When CuRh2Hf3 [P4/mmm] is calculated with r2SCAN, the modulus of rigidity is 43.4 GPa, the Young's modulus is 120 GPa, the transverse contraction ratio is 0.38, the density is 13.1 g/cm^3, the bulk modulus under hydrostatic loading is 171 GPa and the universal anisotropy factor AU is 1.4.

We ran r2SCAN on Mg7Ga [P-6m2] and found that its NN Mg–Mg separation is 3.08 Å and its closest Mg–Ga contact distance is 3.10 Å.

We ran r2SCAN+rVV10 on C12H12HgN6O8 [P-1] and found that its Hg 5d orbital occupancy per atom is 9.9, its occupied Hg 5d band center relative to the valence band maximum is -4.92 eV, its C 2p orbital occupancy per atom is 2.7, its occupied C 2p band center relative to the valence band maximum is -5.18 eV, its O 2p orbital occupancy per atom is 4.6 and its occupied O 2p band center relative to the valence band maximum is -3.05 eV.

When CuRh3La2P4 [P-4m2] is calculated with r2SCAN, the Im ε_inter at ħω = 3 eV is 12 and the Im ε_inter at ħω = 5 eV is 9.1.

When Na2H4Te2O7 [P-1] is calculated with r2SCAN, the hole eff. mass (2° from [101]) is 2.3 m_0, the hole effective mass at 25° from the a* axis is 9.0 m_0 and the hole effective mass at 13° from the b axis is 13 m_0.

We ran r2SCAN+U on Ag2CuRhO4 [P2/m] and found that its closest Rh–O contact distance is 1.97 Å, its closest Cu–O contact distance is 1.99 Å and its closest Ag–O contact distance is 2.02 Å.

We ran r2SCAN+rVV10 shifted to the HSE06 gap on PdTeI2 [P-1] and found that its static index of refraction (electronic only) is 3.95, its ε_inf is 15.6, its RI at 589 nm is 4.27, its long-wavelength birefringence is 1.024, its birefringence at 589 nm is 1.318 and its absorption threshold for vertical transitions at α = 1 μm⁻¹ is 1.21 eV.

We ran r2SCAN+rVV10 on USc2Rb2Se6 [C2/m] and found that its volume is 30.5 Å³ per atom.

When RhNb2Si2 [C2/m] is calculated with r2SCAN, the 46 component of the elastic stiffness tensor in Voigt notation is 0.6 GPa.

When SnHgCa [P6_3mc] is calculated with HSE06, the computed band gap is 0.00 eV.

We ran HSE06 on AuSbSe [Cm] and found that its computed band gap is 0.00 eV.

We ran r2SCAN on Ir2Sr2Ge [C2/c] and found that its closest Ir–Ge contact distance is 2.54 Å and its closest Sr–Ir contact distance is 3.11 Å.

We ran r2SCAN+rVV10 on Sr8BaAs6 [R-3] and found that its ΔE(VB1–VB2) is 0.48 eV.

When Nb5Ta2 [R-3m] is calculated with r2SCAN, the Im ε_inter at ħω = 0.5 eV is 32, the Im ε_inter at ħω = 0.75 eV is 11, the Im ε_inter at ħω = 1 eV is 8.7, the Im ε_inter at ħω = 1.25 eV is 10, the Im ε_inter at ħω = 1.5 eV is 11 and the Im ε_inter at ħω = 2 eV is 14.

We ran r2SCAN on NiY3Se2 [Immm] and found that its volume is 23.7 Å³ per atom.

When Be2RbPH2 [Cmcm] is calculated with r2SCAN, the volume is 16.2 Å³ per atom.

When LuPt2Be [Cmcm] is calculated with r2SCAN, the average Bader charge of Lu is 1.84 e, the average Bader charge of Pt is -1.70 e and the average Bader charge of Be is 1.56 e.

When PdTe [R-3m] is calculated with r2SCAN+rVV10, the 11 component of the elastic stiffness tensor in Voigt notation is 104 GPa, the 12 component of the elastic stiffness tensor in Voigt notation is 74.1 GPa, the 13 component of the elastic stiffness tensor in Voigt notation is 43.5 GPa, the 33 component of the elastic stiffness tensor in Voigt notation is 65.1 GPa, the 44 component of the elastic stiffness tensor in Voigt notation is 20.5 GPa and the 14 component of the elastic stiffness tensor in Voigt notation is 7.8 GPa.

When RuRb3F6 [P-1] is calculated with r2SCAN, the closest Ru–F contact distance is 1.98 Å and the closest Rb–F contact distance is 2.67 Å.

When Rb2MoO3(SeO3) [Pnma] is calculated with r2SCAN, the 44 component of the elastic stiffness tensor in Voigt notation is 11.1 GPa, the 55 component of the elastic stiffness tensor in Voigt notation is 14.0 GPa and the 66 component of the elastic stiffness tensor in Voigt notation is 22.9 GPa.

We ran r2SCAN+rVV10 shifted to the HSE06 gap on Zn2KCsCl6 [C2/c] and found that its static index of refraction (electronic only) is 1.62, its ε_inf is 2.63, its RI at 589 nm is 1.64, its long-wavelength birefringence is 0.017, its birefringence at 589 nm is 0.017 and its Abbe number is 46.

We ran r2SCAN+rVV10 on BiAl2As [I-42d] and found that its me* in the ab plane is 0.20 m_0 and its electron effective mass me* along the c direction is 0.30 m_0.

When Ba2GeTe2Se2 [P21/m] is calculated with r2SCAN+rVV10, the modulus of rigidity is 14.7 GPa, the Young's modulus is 37.9 GPa, the transverse contraction ratio is 0.29, the density is 5.34 g/cm^3, the bulk modulus under hydrostatic loading is 29.8 GPa and the universal anisotropy factor AU is 1.6.

We ran r2SCAN shifted to the HSE06 gap on GaInZnO4 [R3m] and found that its static index of refraction (electronic only) is 1.92, its ε_inf is 3.68, its RI at 589 nm is 1.96, its long-wavelength birefringence is 0.013, its birefringence at 589 nm is 0.011 and its Abbe number is 24. When GaInZnO4 (phase not stated) is measured, the electronic permittivity is 3.6.